cubic argentous oxide in #224, neutral H_i defect, 24-atom supercell, O-rich conditions | DFT (PBE) | formation enthalpy: -0.11 eV